{"formula": "α-cristobalite SiO2 (101) with a trimethylsiloxy grafting density of 2.4 nm⁻² and a surface OH density of 2.4 nm⁻²", "case": "C atom (in C5H8O2; bonded to 3 H and C; one of 2 alike) of reacted acetylacetone (enol) (turned into C6H11O2 (with CH3 from the slab, on Si)), at a coverage of 0.61/nm²", "xc": "r²SCAN+rVV10", "remark": "one of several forms of this termination; other products may be lower", "r(C-H) [Å]": 1.09, "C–C bond length [Å]": 1.49, "height along the surface normal, measured from the adsorbate-free slab's topmost heavy atom [Å]": -1.4}